First-principles data

- reaction CH3OH* + F* → CH3O* + HF* on Mo(321) precovered with 10.8 F per nm², surface cell area 1.11 nm²: rev-vdW-DF2 (remark: not checked against measurements) reaction energy (each species adsorbed separately) -0.14 eV
- CH2N(a) → HCN(a) + H(a) on Ti5Si3(0001)-Si/Ti: optB88-vdW//rev-vdW-DF2 (remark: not checked against measurements; the program warned about an electronic state) reaction energy (each species adsorbed separately) -1.59 eV
- cyclo[CCCH2CH2CH(O)CCH2CH]* + O* → cyclo[CCCH2CH2CH(O)CCHCH]* + OH* on Ir(100): rev-vdW-DF2 (remark: not checked against measurements) reaction energy (each species adsorbed separately) -0.16 eV
- Ru(10-10) + 1.1 Cl nm⁻² (terrace), etch step *RuO2 + *Cl → RuO2Cl(g) (the Ru is an adatom, and takes Cl from the terrace), 0.92 nm² surface cell: rev-vdW-DF2//r²SCAN+rVV10 (remark: not checked against measurements; its electronic state is in doubt; r2SCAN+rVV10's magnetism here may be an artefact; the open-shell product is less sure) reaction energy (to the separated products) 6.85 eV, desorption energy of the gaseous product 6.38 eV
- β-Si3N4(0001) with surface group densities of 6.0 nm⁻² for NH2 and 6.0 nm⁻² for NH, etch step (*N)2(*NH)SiBr + HCl(g) → (*N)2(*NH)SiCl + HBr(g) (HCl replacing Br), 1.50 nm² surface cell: RPBE//r²SCAN+rVV10 (remark: not checked against measurements) reaction energy (from the separated reactants to the separated products) -0.07 eV
- surface step BH2OC(CF3)(CHC(CF3)(O))* → BHOC(CF3)(CHC(CF3)(O))* + H* on the Rh(100) surface: r²SCAN+rVV10//rev-vdW-DF2 (remark: not checked against measurements; a lower, chelated state may have been missed) reaction energy (each species adsorbed separately) -0.61 eV
- SiH3Cl* → SiH3* + Cl* step on Ni/Si-terminated NiSi(111) carrying 1.9 preadsorbed acetylacetonate (acac) ligands per nm², 1.54 nm² cell, acac: acetylacetonate: optB88-vdW//rev-vdW-DF2 (remark: not checked against measurements) reaction energy (each species adsorbed separately) -1.05 eV
- AlFI3* → AlI3* + F* on D0₂₃-ZrAl3(110), Al-terminated: optB88-vdW//rev-vdW-DF2 (remark: this method puts whole depositions too far uphill) reaction energy (each species adsorbed separately) -0.60 eV
- the reaction SiCl3I* → SiCl2I* + Cl* on Si-terminated Mo5Si3(110): optB88-vdW//rev-vdW-DF2 (remark: not checked against measurements) reaction energy (each species adsorbed separately) -1.50 eV
- B- and P-doped silica glass with B:P:Si = 3:2:14 (simulated as Si28B6P4O75), reaction Si-O + CH3OH → Si-OCH3 + H-O of one molecule with one Si-O bond, for one representative 1.62 Å Si–O bond, attacked Si coordinated by 4 O, leaving O by 2 Si, Si–O–Si angle 143°: PBE0-D3(BJ) on r²SCAN+rVV10 geometries (remark: the same calculation in r2SCAN+rVV10 missed its lab check on reaction energies; the glass is a bond-switching model) reaction energy (from the free gas and the empty glass, negative if favourable) 0.58 eV
- the reaction Hf(cyclo[CCHCHCHCH])CpCl* → Hf(cyclo[CCHCHCHCH])Cl* + (Cp)* on Hf/N-terminated HfN(100): RPBE//rev-vdW-DF2 (remark: this method puts whole depositions too far uphill) reaction energy (each species adsorbed separately) 0.04 eV
- surface reaction Al(Me-amd)(C2H5)2* ⟶ Al(C2H5)2* + Me-amd* on an Al-terminated NiAl(100) slab, Me-amd: N,N'-dimethylacetamidinate: r²SCAN+rVV10//rev-vdW-DF2 (remark: this method puts whole depositions too far uphill; a bond is so stretched that an adsorbate may be little more than its pieces) reaction energy (each species adsorbed separately) 0.23 eV
- the reaction CCHCCC* → CCHCC* + C* on Al/Ru-terminated RuAl(110): RPBE//rev-vdW-DF2 (remark: not checked against measurements) reaction energy (each species adsorbed separately) -0.45 eV
- SiH2Cl2* → SiHCl2* + H* on Si-terminated C54-TiSi2(111) with preadsorbed CH3CH(CH3)O at 4.4 nm⁻², surface cell area 1.36 nm²: RPBE//rev-vdW-DF2 (remark: not checked against measurements; the surface itself rearranges; the layer rearranges into a lower form than its reference; an adsorbed state may be short-lived; the layer rearranges into a higher form than its reference, and a lower one may exist; the layer has a lower arrangement that the search missed; the search may have missed a lower arrangement of the layer) reaction energy (each species adsorbed separately) 1.59 eV
- otherwise uncovered (10-10) surface of GaN, reaction CH3* + H* → CH4(g) (recombinative desorption) at two top atoms that face each other across a trough (Ga-CH3 and N-H), 1.32 nm² surface cell: HSE06-D3(BJ)//r²SCAN+rVV10 (remark: not checked against measurements) reaction energy (to the separated products) 1.18 eV, reaction energy (to the adsorbed products, before desorption) 0.88 eV, desorption energy of the gaseous product 0.30 eV
- reaction Ta(Cp)* → Ta* + (Cp)* on Si-terminated TaSi2(10-12) precovered with 15.7 Si per nm², surface cell area 1.53 nm²: RPBE//rev-vdW-DF2 (remark: this method puts whole depositions too far uphill; the surface itself rearranges; the layer rearranges into a lower form than its reference; an adsorbed state may be short-lived; the layer has a lower arrangement that the search missed; the layer is metastable) reaction energy (each species adsorbed separately) 1.58 eV
- otherwise uncovered (10-10) surface of InN, reaction Cl* + H* → HCl(g) (recombinative desorption) at two top atoms that face each other across a trough (In-Cl and N-H), 1.61 nm² surface cell: RPBE//r²SCAN+rVV10 (remark: not checked against measurements) reaction energy (to the separated products) 2.51 eV
- a-SrTiO3, reaction Ti-O + HF → Ti-F + H-O of one molecule with one Ti-O bond, lowest value found among bonds of this type: rev-vdW-DF2 on r²SCAN+rVV10 geometries (remark: the same calculation in r2SCAN+rVV10 missed its lab check on reaction energies; a learned potential made the glass; the search is unsure in glasses with a metal; the attacked bond doesn't fully break) reaction energy (from the free gas and the empty glass, negative if favourable) -1.92 eV
- (100) facet of LiF, ligand transfer F* + SiCl(CH3)3 → Cl* + SiF(CH3)3, which hands Cl to a top Li atom (originally bonded to 5 F), 1.18 nm² surface cell: RPBE//r²SCAN+rVV10 (remark: not checked against measurements; the product has a lower form) reaction energy (from the separated reactants to the separated products) 1.17 eV, desorption energy of the gaseous product 0.06 eV
- the reaction SiHCl3* → SiHCl2* + Cl* on Co/Si-terminated CoSi(100) precovered with 13.7 Si per nm², 1.17 nm² cell: rev-vdW-DF2 (remark: not checked against measurements) reaction energy (each species adsorbed separately) -1.07 eV
- Si0.5Ge0.5(100)-(2×1), with one Cl on each dimer atom, etch step (*Ge)GeCl3 + *Ge-Cl → *Ge + *Ge + GeCl4(g) (GeCl4 leaving, with a neighbour's Cl; once the site has reacted with 2 Cl2), at a site where one Ge atom starts bonded to Cl at 2.17, Cl at 2.17, Cl at 2.18, Ge at 2.57 Å, 1.22 nm² cell: r²SCAN+rVV10 (remark: not checked against measurements; includes the strain of a crowded layer; one random arrangement of the alloy) reaction energy (to the adsorbed products, before desorption) -0.49 eV
- a-Al2SiO5, reaction Si-O + H2 → Si-H + H-O of one molecule with one Si-O bond, for one 1.57 Å Si–O bond chosen for a low-energy transition state, attacked Si bonded to 4 O, leaving O bonded to 1 Si and 1 Al with a bond angle of 147°: r²SCAN on r²SCAN+rVV10 geometries (remark: the same calculation in r2SCAN+rVV10 missed its lab check on reaction energies; a learned potential made the glass; the search is unsure in glasses with a metal; the attacked bond doesn't fully break) reaction energy (from the free gas and the empty glass, negative if favourable) 1.00 eV
- CCCC(C)O* → CCCCC* + O* on Al/Cu-terminated η2-CuAl(001) (axes b < c < a): optB88-vdW//rev-vdW-DF2 (remark: not checked against measurements; the surface itself rearranges) reaction energy (each species adsorbed separately) -0.97 eV
- reaction cyclo[CH2CH2CH2CHCH2CH2CHCH]* → cod* + H* on Al/Cu-terminated θ-CuAl2(101), cod: 1,5-cyclooctadiene: rev-vdW-DF2 (remark: not checked against measurements) reaction energy (each species adsorbed separately) 0.62 eV
- α-cristobalite SiO2(101) with 4.9 single silanols per nm², reaction O-SiH2(NEt2)* + N2H4 → O-SiH2(NHNH2)* + HNEt2 (co-reactant's ligand exchange; following O-H* + SiH2(NEt2)2 → O-SiH2(NEt2)* + HNEt2; the grafted Si is bonded to one O of the surface), 1.63 nm² cell: HSE06-D3(BJ)//r²SCAN+rVV10 (remark: not checked against measurements; the by-product is still bonded) reaction energy (from the separated reactants to the adsorbed products, before desorption) -0.11 eV, desorption energy of the gaseous product 0.21 eV
- Ge(100)-p(2×2) with tilted dimers and no adsorbates, reaction Ti(NMe2)3* → Ti(NMe2)2* + NMe2* (further dissociation; following Ti(NMe2)4 → Ti(NMe2)3* + NMe2*; the grafted Ti is bonded to one Ge of the surface), 1.28 nm² surface cell: r²SCAN+rVV10 (remark: not checked against measurements; the reference surface isn't in its lowest form) reaction energy 3.03 eV, reaction energy (to the product, at the best site found) 1.22 eV
- a-InGaZnO4, reaction Zn-O + HCl → Zn-Cl + H-O of one molecule with one Zn-O bond, at one 1.97 Å bond picked for a low product, with the attacked Zn bonded to 4 O, and the leaving O to 2 Zn and 2 In at angles of 84°, 113° and 166° to the bond: r²SCAN on r²SCAN+rVV10 geometries (remark: the same calculation in r2SCAN+rVV10 missed its lab check on reaction energies; a learned potential made the glass; other bonds change too; the search is unsure in glasses with a metal; the molecule falls apart with no barrier; the attacked bond doesn't fully break) reaction energy (from the free gas and the empty glass, negative if favourable) -0.73 eV
- Si(111) surface with each topmost Si atom bonded to one H atom, etch step (*Si)2SiI2 → the surface without it + SiI2(g) (SiI2 leaving; once the site has reacted with 1 HI), 1.15 nm² surface cell: rev-vdW-DF2//r²SCAN+rVV10 (remark: not checked against measurements; the product is barely a minimum) reaction energy (to the adsorbed products, before desorption) 2.02 eV
- porous organosilica glass (SiCOH) with Me/Si = 2/3 (simulation cell: Si27C18O45H54), reaction Si-CH3 + HBr → Si-Br + CH4 of one molecule with one Si-CH3 bond, representative scissile bond of 1.84 Å, attacked Si center bearing 3 O and 1 C, departing C bearing 3 H and 1 Si, angled 110°, 111° and 112° from that bond: PBE0-D3(BJ) on r²SCAN+rVV10 geometries (remark: the same calculation in r2SCAN+rVV10 missed its lab check on reaction energies; the glass is a bond-switching model) reaction energy (from the free gas and the empty glass, with the by-product removed to the gas, negative if favourable) -1.01 eV
- amorphous La2Si2O7, reaction Si-O + H2S → Si-SH + H-O of one molecule with one Si-O bond, at one typical bond: r²SCAN on r²SCAN+rVV10 geometries (remark: the same calculation in r2SCAN+rVV10 missed its lab check on reaction energies; a learned potential made the glass; the search is unsure in glasses with a metal; many such bonds gave no path) reaction energy (from the free gas and the empty glass, negative if favourable) 2.11 eV
- bond scission step SiH3N(C(CH3)(NCH(CH3)2))(CH(CH3)2)(a) → SiH2N(C(CH3)(NCH(CH3)2))(CH(CH3)2)(a) + H(a) on the Co(0001) facet: RPBE//rev-vdW-DF2 (remark: not checked against measurements; a lower, chelated state may have been missed) reaction energy (each species adsorbed separately) -1.02 eV
- the reaction Ni(CH2CHCH2)2* → Ni(CH2CHCH2)(CH2CHCH)* + H* on Ni-terminated δ-Ni2Si(100) (axes b < a < c): RPBE//rev-vdW-DF2 (remark: this method puts whole depositions too far uphill) reaction energy (each species adsorbed separately) 0.33 eV